When MoFe3Al6Si2 in P4/mmm, tetragonal (non-spin-polarized) is calculated with DFT (r2SCAN), the density is 5.22 g/cm³, the cohesive energy is 4.46 eV/atom and the states at Fermi level is 0.392 per eV per atom.
When MnMoO6 in Pc, monoclinic (non-spin-polarized) is calculated with DFT (r2SCAN), the density is 4.33 g/cm³, the cohesive energy is 4.71 eV/atom and the states at Fermi level is 0.425 per eV per atom.
When ScInN in P4/nmm, tetragonal is calculated with DFT (r2SCAN), the density is 5.69 g/cm³, the energy above competing phases is 221 meV/atom, the cohesive energy is 4.97 eV/atom and the states at Fermi level is 0.23 per eV per atom.
When GaP3N6 in P-1, triclinic is calculated with r2SCAN+rVV10, the density is 3.50 g/cm³ and the cohesive energy is 4.80 eV/atom.